Simulation summary

According to r2SCAN+rVV10, antipolar orthorhombic (Pbca) ZrO2 with Ba on 3.12% of the cation sites and W on 3.12% of the cation sites (stress-free, one quasi-random Zr30BaWO64 cell) has an ECN(Ba) of 7.1, a d_mean(Ba), bond length of 2.510 Å, an ECN(Zr) of 6.7, a d_mean(Zr), bond length of 2.150 Å, an ECN(W) of 6.5 and a d_mean(W), bond length of 1.979 Å.
According to r2SCAN+rVV10, La-doped polar orthorhombic HfO2 (Pca2₁) with La on 6.25% of cation sites and charge-compensating vacancies on 1.56% of O sites ((111) film with ε_xx = ε_yy = +1% in the film plane, one Hf30La2O63 SQS supercell, homogeneous reversal via space group Pbcm, O atoms traversing the cation planes) has a mean displacement of the anion sublattice relative to the cation sublattice of 0.719 Å and a Z* of an anion averaged over its travel of -2.04 e.
According to PW6B95-D3(BJ)//ωB97X-D3(BJ), the gas-phase ligand exchange TaH3(CH3O)2 + AlH3 → TaH4(CH3O) + AlH2(CH3O) (remark: not checked against measurements; the saddle lies below the separated products) has a ΔH‡(298 K) relative to separated reactants on the singlet surface of -89.9 kJ mol⁻¹.
At the binary-encounter-Bethe (BEB) theory on G0W0 levels//ωB97X-D3(BJ) level, gaseous GeH2(iPr) (name: dihydrido(isopropyl)germanium) (remark: not checked against measurements) shows a total electron impact ionisation cross-section at 10 eV of 0.330 Å², a total electron impact ionisation cross-section at 12 eV of 0.876 Å², a total electron impact ionisation cross-section at 15 eV of 2.50 Å², a total electron impact ionisation cross-section at 20 eV of 5.78 Å², a total electron impact ionisation cross-section at 30 eV of 10.2 Å² and a total electron impact ionisation cross-section at 50 eV of 13.3 Å².
According to rev-vdW-DF2, the band of the antisymmetric C-H stretch of CH3 bonded to C (6 modes per cell) at the reacting site after the step Si-H* + Hf(NEtMe)4 → Si-Hf(NEtMe)3* + HNEtMe on H:Si0.5Ge0.5(100)-2×1 with both atoms of every dimer singly H-terminated (supercell cross-section 1.2 nm²) (remark: one random arrangement of the alloy; the product may have lower forms) has an intensity-weighted ⟨ν̃_harm⟩ of 3010 cm^-1.
According to TASK, a Si dangling bond (backed by two Si and one Ge, a model of the Pb1 centre) with added O near the interface of SiO2 on fully strained Si0.75Ge0.25(001) (a_∥ = a_Si) (Si0.75Ge0.25 side of interface 1, d = 1.0 Å) (remark: one site in one model; a lower structure may be missing; the passivant also bonds to other atoms; its rebonding leaves an atom further out short of a bond; its depth differs with its charge; the same calculation in HSE06 missed its lab check) has an ε(0/-1) − E_VBM, Si0.75Ge0.25 of 0.59 eV.
According to DD-PBE0 on HSE06 geometries, a W dopant on a Ti site in tetragonal strontium titanium oxide in I4/mcm, no. 140 (charge +1, spin 1/2, about C1 symmetry, nucleus: Ti with 6 O at 1.88 to 2.03 Å, 3.95 Å from the atom with the most spin) (remark: not checked against measurements; some of the distortion may be the host's own) has a C_Q(⁴⁷Ti) of -3.88 MHz.
According to HSE06 hybrid DFT, Ag on Ga's site in β-Ga2O3 in C2/m (charge 0, spin 1, on the Ga site with 6 O at a mean 2.00 Å, about Cs symmetry, nucleus: O with 3 Ga at 1.86 to 2.05 Å and 1 Ag at 2.18 Å, 2.18 Å from the atom with the most spin, mean of 2 alike) has a p contribution to the site's PAW-sphere spin magnetisation of 0.131 electrons.
According to r2SCAN meta-GGA, interstitially incorporated Co in amorphous Na2Si2O5 (in the +1 charge state, mean over the most stable site of each cell) (remark: this method missed its lab check; a learned potential made the glass) has a nearest-neighbor distance of Co of 1.90 Å.
At the DFT (PBEsol) level, an isolated O adatom on Ru(10-10) (remark: not checked against measurements) shows an adsorption energy relative to the free atom (negative = bound) of -6.303 eV.
At the RPBE//r2SCAN+rVV10 level, the reaction N(g) → N(surface) on N adsorbed on clean Si(100)-p(2×2) with tilted dimers, 3.4 atoms/nm² (1.18 nm^2 surface supercell) (remark: r2SCAN+rVV10 missed its lab check on metals; a rebuilt layer, which a real surface needn't reach) shows an average reaction energy from zero to this coverage of -5.90 eV.
According to HSE06 + one-dimensional multiphonon theory, vanadium (V, which isn't a vacancy) on Al's site in wurtzite AlN in P63mc (net spin 2 μB at charge 0 and 3 μB at charge -1) (remark: from an extrapolated curve; other routes probably dominate; such values missed their lab check badly, and real capture can be far faster) has an electron-capture cross section of the 0 charge state at 300 K, direct multiphonon process of 3.1e-18 cm², an electron-capture cross section of the 0 charge state at 150 K, direct multiphonon process of 4.4e-18 cm², an electron-capture cross section of the 0 charge state at 450 K, direct multiphonon process of 2.5e-18 cm², a direct multiphonon rate coefficient for electron capture at T = 300 K into the defect with initial charge q = 0 of 6.6e-11 cm³/s and an activation energy of the electron capture cross-section near 300 K, charge state 0 of -0.01 eV.
At the r2SCAN with HSE06 band edges level, an Er dopant on an In site in ordered In0.25Al0.75P in P-43m, no. 215 (ordered alloy, under the most favorable growth conditions for the defect, Δμ_Er = -2.9 eV and Δμ_In = 0 eV relative to the elemental phases) (remark: the guest's 4f shell is frozen; not checked against measurements) shows a charge-state 0 formation energy (E_F at the VB maximum) of 2.00 eV and a defect formation energy with E_F halfway between the VBM and CBM of 2.00 eV.
According to r2SCAN on HSE06 geometries, the Bi–vacancy pair (E center) in diamond-cubic germanium (at the measured lattice, charge -2, spin 1/2, about Cs symmetry, nucleus: Ge with 4 Ge at 2.45 to 2.46 Å, 4.24 Å from the atom with the most spin, mean of 2 alike) (remark: probably depends on the cell's size; sensitive to the k-mesh; the isotropic part lacks core polarization) has an isotropic hyperfine coupling A_iso of the ⁷³Ge nucleus of -3.60 MHz and a uniaxial part (A∥ − A_iso)/2 of the Ge-73 hyperfine tensor of -1.12 MHz.
At the r2SCAN-D4/SMD//B3LYP-D4 level, the aqueous cleavage of the Ge-Si bond of Ge(OH)F2-SiH3 (a cluster model of SiGe) by HF (3 further explicit waters, etchant at 1 mol/L, associative path) (remark: this method missed its lab check; the change with temperature is unreliable; ωB97M-V's barriers for Ge and SiGe are far above those from measured etch rates) shows a log10 of the per-bond transition state theory rate in s⁻¹ at 80 °C in 1 M etchant of -13.1.
According to DFT (PBEsol), layered hexagonal (held flat) Al0.75Sc0.25N with Ca on 8.33% of the cation sites and Zr on 8.33% of the cation sites (stress-free, one quasi-random Al28Sc12Zr4Ca4N48 cell) (remark: not checked against measurements) has an a-axis lattice parameter of 3.496 Å and a c-axis length of 4.360 Å.